{"compound": "Ti₂MnIn", "space_group": "No. 123", "system": "double counting: fixed, bands: pbesol, kelvin: 600", "method": "PBEsol+DMFT at 600 K with a fixed double counting, paramagnetic", "charge gap of the paramagnetic DMFT solution [eV]": 0.0, "correlation-induced mass enhancement calculated with DMFT": 1.26, "Sommerfeld coefficient γ per formula unit from DMFT [mJ/(mol K²)]": 7.1, "DMFT persistent local moment [μB]": 0.25, "largest instantaneous local magnetic moment along one axis from DMFT [μB]": 1.90}
{"compound": "Fe₂Ga₂Ge₃", "space_group": "No. 139", "method": "r²SCAN", "largest atom-resolved magnetic moment [μB]": 2.00, "magnetisation μ0M [T]": 0.00, "Fermi-level spin polarization magnitude [%]": 0.00, "ferromagnetic stabilization energy relative to the lowest competing magnetic order [meV per magnetic atom]": -119}
{"compound": "ordered Sn₀.₁₂₅Ge₀.₈₇₅P₂", "space_group": "No. 10", "system": "(100) facet", "method": "r²SCAN", "specific surface energy [J/m²]": 0.04}
{"compound": "Zr₄Ru", "space_group": "No. 87", "system": "(310) facet", "method": "r²SCAN", "specific surface energy [J/m²]": 1.75}
{"compound": "MnZr₃N₅", "space_group": "No. 11", "method": "r²SCAN", "largest atom-resolved magnetic moment [μB]": 3.22, "magnetisation μ0M [T]": 0.00, "ferromagnetic stabilization energy relative to the lowest competing magnetic order [meV per magnetic atom]": -62}
{"compound": "YBiCoO₆", "space_group": "No. 33", "method": "r²SCAN+U+rVV10", "net spin moment [Bohr magnetons per atom]": 0.00}
{"compound": "orthorhombic SrTcO₃", "system": "u: 4.2, double counting: following, bands: r2scan, kelvin: 600", "method": "r²SCAN+DMFT at 600 K with U = 4.2 eV, paramagnetic", "maximum persistent local magnetic moment along one axis in the paramagnetic state (DMFT) [μB]": 2.47, "largest instantaneous local magnetic moment along one axis from DMFT [μB]": 2.73}
{"compound": "CoRh₃O₆", "space_group": "No. 160", "method": "r²SCAN+U", "remark": "the magnetic order is undecided", "largest atom-resolved magnetic moment [μB]": 2.48, "magnetisation μ0M [T]": 0.00, "Fermi-level spin polarization magnitude [%]": 78, "ferromagnetic stabilization energy relative to the lowest competing magnetic order [meV per magnetic atom]": -6}